According to r²SCAN, thin melt-and-quench TiN overlayer on the (010) surface of MnP-type PdSi (layer with 44 atoms nm⁻², mean of 2 structures, cell cross-section 137 Å²) (remark: a learned potential made the layer) has a mean Pd-N bond length between added atoms and the substrate of 2.46 Å, a mean Pd-Ti bond length between added atoms and the substrate of 3.00 Å, a mean Si-N bond length between added atoms and the substrate of 1.81 Å and a mean Si-Ti bond length between added atoms and the substrate of 2.77 Å.